Calculated properties

rhombohedral AsGa8P7 (space group R3) by MACE-MPA-0 (machine-learned potential) -> E_f -0.26 eV per atom
beta′-AgZn (space group Pm-3m) by PBE+SOC -> near-Fermi-level density of states (DOS, window half-width ≈ 0.2 eV) 0.240 states/eV per atom, mean magnitude of the group velocity on the Fermi surface 14.78 10⁵ m/s
SnSi4Ge5 (space group Imm2) by DFT (PBEsol) -> atomic volume 22.5 A^3/atom
NaMgAs (space group P4/nmm), +1.2% biaxial strain in the (001) plane by PBE+D3(BJ) (remark: without LO-TO splitting) -> highest optical phonon frequency at Γ 328 1/cm
trigonal C3Si2Ta (space group P3m1), (0001) in-plane biaxial strain of +1% by DFT (PBEsol) -> atomic volume 11.8 A^3/atom
orthorhombic SSeSn2 (space group Pmn21) by DFT-LDA (remark: doubtful: it includes the strain energy of another functional's geometry) -> E_f -0.44 eV per atom
trigonal CdMg3O6Zn2 (space group P3m1), 2.5 GPa by DFT (PBEsol) -> volumetric change -1.468 %
Ge2S3Se (space group P3m1) by B3LYP (remark: doubtful: the run may have ended in a false, metastable or unconverged electronic or spin state) -> calculated Eg 0.00 eV
FeNiB (space group Fmmm), -2% biaxial strain in the (010) plane by DFT (PBE) -> magnetic moment per atom 0.61 μB/atom
cubic C4NbTa3 (space group Pm-3m) by DFT (PBE) -> bulk modulus B 319 GPa
CsCl-type AlIr by DFT-LDA -> Hill shear modulus 104.3 GPa, Hill-averaged Young's modulus 276.3 GPa, elastic stiffness c11 348.7 GPa, elastic stiffness c12 220.0 GPa, elastic stiffness c44 144.1 GPa
monoclinic InN4Sc2Y (space group P2/m), (001) in-plane biaxial strain of +3.6% by DFT (PBEsol) -> directional harmonic mean hole mass ⟨1/mh*⟩⁻¹ 0.368 m_e, energy difference ΔE with respect to the unstrained lattice 38.55 meV per atom, mean in-plane stress (negative in compression) 13.33 GPa
cubic IrNiSi (space group F-43m) by DFT-LDA -> softest optical mode frequency at q = 0 (negative if unstable) 199.9 1/cm
cubic strontium selenide (space group Fm-3m), constrained to the SrTe lattice by DFT-LDA -> Hill shear modulus 19.25 GPa, Hill-averaged Young's modulus 43.41 GPa, elastic stiffness c11 41.36 GPa, elastic stiffness c12 8.49 GPa, elastic stiffness c44 21.38 GPa
Mn3C (space group Cmcm), at 6 GPa by PET-MAD-S 1.6 (machine-learned potential) -> atomic volume 8.8 A^3/atom
tetragonal Cu3In3Sn2 (space group P4mm) by r2SCAN+rVV10 -> calculated Eg 0.00 eV